Calculated properties

Task: estimate the GGA-PBEsol result for LiLa2AuO2Te2 (P-4m2).
Answer: calculated electronic band gap 1.3 eV